## SrNi3Ge2 (space group P63/mmc)
G0W0@r2SCAN results
excited-electron lifetime at 2 eV from one-shot GW: 4.8 fs
mean free path for inelastic scattering of 2 eV electrons at the G0W0 level: 2.6 nm
mean free path for inelastic scattering of 5 eV electrons at the G0W0 level: 1.0 nm
hot-hole lifetime at 2 eV (G0W0): 3.4 fs
hole λ_inel (2 eV, G₀W₀): 0.39 nm

## Pt3Si2 (space group Cmcm)
G0W0@r2SCAN results
excited-electron lifetime at 2 eV from one-shot GW: 12.8 fs
mean free path for inelastic scattering of 2 eV electrons at the G0W0 level: 8.3 nm
mean free path for inelastic scattering of 5 eV electrons at the G0W0 level: 2.1 nm
hot-hole lifetime at 2 eV (G0W0): 12.9 fs
hole λ_inel (2 eV, G₀W₀): 3.3 nm

## NbPd2Te3 (space group P21/m)
G0W0@r2SCAN results
excited-electron lifetime at 2 eV from one-shot GW: 5.8 fs
mean free path for inelastic scattering of 2 eV electrons at the G0W0 level: 1.1 nm
mean free path for inelastic scattering of 5 eV electrons at the G0W0 level: 1.0 nm
hot-hole lifetime at 2 eV (G0W0): 5.0 fs
hole λ_inel (2 eV, G₀W₀): 1.1 nm

## LaAgSi2 (space group Cmcm)
G0W0@r2SCAN results
excited-electron lifetime at 2 eV from one-shot GW: 16.3 fs
mean free path for inelastic scattering of 2 eV electrons at the G0W0 level: 2.5 nm
mean free path for inelastic scattering of 5 eV electrons at the G0W0 level: 0.7 nm
hot-hole lifetime at 2 eV (G0W0): 10.0 fs
hole λ_inel (2 eV, G₀W₀): 3.88 nm

## LiSrIn4 (space group Cmcm), start: r²SCAN
G0W0@r2SCAN results
excited-electron lifetime at 2 eV from one-shot GW: 9.52 fs
mean free path for inelastic scattering of 2 eV electrons at the G0W0 level: 6.4 nm
hot-hole lifetime at 2 eV (G0W0): 5.2 fs
hole λ_inel (2 eV, G₀W₀): 3.4 nm
mean free path for inelastic scattering of 5 eV electrons at the G0W0 level: 1.0 nm

## Ca4ReN4 (space group P-1), start: r²SCAN
G0W0@r2SCAN results
excited-electron lifetime at 2 eV from one-shot GW: 2.45 fs
mean free path for inelastic scattering of 2 eV electrons at the G0W0 level: 0.4 nm
mean free path for inelastic scattering of 5 eV electrons at the G0W0 level: 0.2 nm

## Ni3PtAl4 (space group P4/mmm)
G0W0@r2SCAN results
excited-electron lifetime at 2 eV from one-shot GW: 10.4 fs
mean free path for inelastic scattering of 2 eV electrons at the G0W0 level: 7.8 nm
mean free path for inelastic scattering of 5 eV electrons at the G0W0 level: 2.9 nm
hot-hole lifetime at 2 eV (G0W0): 5.5 fs
hole λ_inel (2 eV, G₀W₀): 0.9 nm

## Zr2Ga3 (space group Fdd2)
G0W0@r2SCAN results
excited-electron lifetime at 2 eV from one-shot GW: 8.9 fs
mean free path for inelastic scattering of 2 eV electrons at the G0W0 level: 2.8 nm
mean free path for inelastic scattering of 5 eV electrons at the G0W0 level: 0.48 nm
hot-hole lifetime at 2 eV (G0W0): 5.5 fs
hole λ_inel (2 eV, G₀W₀): 1.5 nm

## ordered ScSe0.5S0.5 (space group P4/mmm)
G0W0@r2SCAN results
excited-electron lifetime at 2 eV from one-shot GW: 1.97 fs
mean free path for inelastic scattering of 2 eV electrons at the G0W0 level: 0.6 nm
mean free path for inelastic scattering of 5 eV electrons at the G0W0 level: 0.4 nm
hot-hole lifetime at 2 eV (G0W0): 2.6 fs
hole λ_inel (2 eV, G₀W₀): 1.3 nm

## W5Ge3 (space group I4/mcm)
G0W0@r2SCAN results
excited-electron lifetime at 2 eV from one-shot GW: 6.4 fs
mean free path for inelastic scattering of 2 eV electrons at the G0W0 level: 1.8 nm
mean free path for inelastic scattering of 5 eV electrons at the G0W0 level: 0.7 nm
hot-hole lifetime at 2 eV (G0W0): 9.1 fs
hole λ_inel (2 eV, G₀W₀): 2.25 nm

## Sc2Rh3In (space group P-3m1)
G0W0@r2SCAN results
excited-electron lifetime at 2 eV from one-shot GW: 10.8 fs
mean free path for inelastic scattering of 2 eV electrons at the G0W0 level: 1.9 nm
mean free path for inelastic scattering of 5 eV electrons at the G0W0 level: 0.8 nm
hot-hole lifetime at 2 eV (G0W0): 14.0 fs
hole λ_inel (2 eV, G₀W₀): 2.6 nm

## PbTaSe2 (space group P-6m2)
G0W0@r2SCAN results
excited-electron lifetime at 2 eV from one-shot GW: 7.9 fs
mean free path for inelastic scattering of 2 eV electrons at the G0W0 level: 5.4 nm
mean free path for inelastic scattering of 5 eV electrons at the G0W0 level: 0.8 nm
hot-hole lifetime at 2 eV (G0W0): 9.1 fs
hole λ_inel (2 eV, G₀W₀): 3.6 nm